Calculated properties

Compound & Symmetry & System & Theory & Remark & Result \\
\hline
AlN(10-10), with one OH on each top Al and one H on each top N, after replacing 2.2 OH per nm² by Br & - & reaction OH(surface) + 1/2 Br2(g) → Br(surface) + 1/2 O2(g) + 1/2 H2(g), 0.93 nm² cell & rev-vdW-DF2//r2SCAN+rVV10 & not checked against measurements; the starting surface has a lower form & mean reaction energy (from zero up to this coverage) 1.87 eV \\
phosphosilicate glass (PSG) with P:Si = 1:8 (Si32P4O74 model) & - & reaction P-O + HBr → P-Br + H-O of one molecule with one P-O bond, d(P–O) = 1.58 Å, site selected for a low-lying TS and product, P attacked (4 O neighbours), O leaving (1 P + 1 Si, at 143° to the bond) & PBE0-D3(BJ) on r2SCAN+rVV10 geometries & the same calculation in r2SCAN+rVV10 missed its lab check on reaction energies; the glass is a bond-switching model & reaction energy (from the free gas and the empty glass, negative if favourable) -0.15 eV \\
the gas-phase protolysis W(NH2)Cl4 + NH3 → W(NH2)2Cl3 + HCl & - & - & CCSD(T)//ωB97X-D3(BJ) & the same calculation in ωB97M-V missed its lab check on transition metals' reaction enthalpies; strong spin-orbit coupling is left out & reaction enthalpy at 298 K 7.3 kJ/mol \\
Si on Hf's site near the interface of Hf0.5Zr0.5O2/SiO2 on Si(001) & - & within the amorphous Hf0.5Zr0.5O2 layer, at a distance of 0.9 Å from its first boundary with SiO2 (interface 2), site with 6 nearest-neighbor O & DFT-r2SCAN & one site in one model; shallow levels aren't counted & stable charge across the gap of Si 0.00 e \\
Ru(0001) slab with an ordered (2×2) overlayer of O adatoms in threefold hcp positions (¼ monolayer) & - & Cl atom (in Cl4W; bonded to W, and to 2 Ru of the surface; Cl-W 2.75 Å, Cl-surface Ru 2.52 Å) of reacted WCl6 (split into Cl4W (on O and Ru) and 2 × Cl (on Ru)), adsorbate coverage of 0.99 per nm² & r2SCAN+rVV10 & other products may be lower & height above the adsorbate-free surface's top heavy atom 1.0 Å \\
B1 MgO & - & Zn_i migration, path: the lowest for long-range travel, charge 0 & DFT-PBEsol & not checked against measurements & lowest principal value of the saddle's elastic dipole less the ground state's orientation average (positive if it expands the crystal) -4.9 eV; middle principal value of the saddle's elastic dipole less the ground state's orientation average (positive if it expands the crystal) -0.3 eV; highest principal value of the saddle's elastic dipole less the ground state's orientation average (positive if it expands the crystal) 14.1 eV \\
I adsorbed as a single atom on NiSi(111) with Ni/Si termination and 2.6 PF3 units per nm² preadsorbed & - & lateral cell area: 1.16 nm² & RPBE//rev-vdW-DF2 & the same calculation in rev-vdW-DF2 missed its lab check on clean surfaces & adsorption energy (negative if bound) -2.09 eV; change in adsorption energy from the clean surface (positive if weaker) 0.24 eV \\
tetragonal (P42/nmc) HfO2 with Al on 6.25% of the cation sites and Nb on 6.25% of the cation sites & - & clamped to the polar phase's (001) plane at +2% biaxial strain, in its own lowest orientation, one quasi-random Hf28Al2Nb2O64 cell & DFT (LDA) & the same calculation in r2SCAN+rVV10 missed its lab check; the tetragonal cell is distorted, and is tetragonal only on average & energy relative to the monoclinic film 97.3 meV per formula unit \\
amorphous multicomponent oxide with In, Ga and Zn cations in a mole ratio of 3:2:1 & - & O atom (bonded to 1 In, 1 Ga and 1 Zn; 2.74 Å from the defect) at an O vacancy with one H 3.5 Å away (charge -1; as H on metal; the missing O was bonded to 1 Ga and 3 Zn; the metals nearest to the vacant site are Zn at 1.5 Å, Ga at 1.7 Å, Zn at 2.0 Å, In at 3.3 Å and Ga at 3.5 Å) & HSE06 on r2SCAN geometries & such values missed their lab check; a learned potential made the glass; metals trap two of the electrons, and in HSE06 such forms are almost never as stable as charge +1 & quadrupole coupling C_Q of ¹⁷O 3.86 MHz \\
splitting of surface-bound HCOOH into surface-bound CHOH and O on the rhodium (211) surface already carrying 1.7 cyclopentadienyl ligands per square nanometer & - & lateral cell area: 1.78 nm² & harmonic transition-state theory on RPBE//rev-vdW-DF2 & the barrier may be too high, as the path starts above the reactants' lowest state; the search may have missed a lower arrangement of the layer; any barrier to entering the layer is left out & log10 of the reaction probability per collision from the gas (300 °C, if the layer doesn't block it) -15.7 \\
θ-phase TaN(0001) with one monolayer of NH occupying the lattice sites of the next N layer & - & reaction N-H* + Ta(NtBu)(NEtMe)3 → N-Ta(NtBu)(NEtMe)2* + HNEtMe (first ligand exchange), lateral cell area of 0.89 nm² & r2SCAN+rVV10 & this method missed its lab check on barriers; a higher saddle may lie on the way; crowded by its periodic images; its electronic state is in doubt & activation barrier (from the adsorbed state) 1.19 eV; transition-state energy (relative to the separated reactants) -0.24 eV; reverse barrier (from the adsorbed products) 0.18 eV \\
ZnS & P63mc & wurtzite structure & DFT-PBEsol & - & lattice constant a 3.784 Å; lattice constant c 6.211 Å \\